Computed values

At the r²SCAN+rVV10 level, Sr2SnSe2S2 [P21/m] shows an average QTAIM atomic volume of Sr of 19.5 Å³, an average QTAIM atomic volume of Sn of 18.1 Å³, an average QTAIM atomic volume of Se of 38.0 Å³ and an average QTAIM atomic volume of S of 30.6 Å³. According to r²SCAN+rVV10, As₄La₅N [#79] has an energy offset between the first and second valence bands of 0.00 eV. At the r2SCAN level, TaCo₂B (tantalum cobalt boride) [#14] shows an average QTAIM atomic volume of Ta of 12.2 Å³, an average QTAIM atomic volume of Co of 11.0 Å³ and an average QTAIM atomic volume of B of 8.5 Å³. According to r2SCAN, Cu₃As (copper arsenide) [#221] has a σ_abs/V for a small spherical nanoparticle in water at λ = 400–700 nm of 19 μm²/μm³ and a σ_abs/V for a small spherical nanoparticle in water at λ = 700–1350 nm of 5.5 μm²/μm³. At the r2SCAN level, PbPdIrO₆ (lead palladium iridium oxide) [#163] shows a maximum spin moment within an atomic sphere of 0.92 μ_B. According to r²SCAN+U, Co₃NbO₈ (cobalt niobium oxide) [#9] has an electron occupation of the 3d subshell per cobalt atom of 7.0, a barycentre of the filled part of the Co 3d band referenced to the valence band edge Ev of -3.07 eV, an electron occupation of the 4d subshell per niobium atom of 2.5, a barycentre of the filled part of the Nb 4d band referenced to the valence band edge Ev of -4.22 eV, an electron occupation of the 2p subshell per oxygen atom of 4.8 and a barycentre of the filled part of the O 2p band referenced to the valence band edge Ev of -3.13 eV. At the r2SCAN level, MgCoIr intermetallic [#74] shows an average QTAIM atomic volume of Mg of 5.7 Å³, an average QTAIM atomic volume of Co of 14.0 Å³ and an average QTAIM atomic volume of Ir of 24.8 Å³. According to r²SCAN+rVV10, Y₄SnBi₂ intermetallic [#122] has an avg. Bader charge (Y) of 1.48 e, an avg. Bader charge (Sn) of -2.18 e and an avg. Bader charge (Bi) of -1.87 e.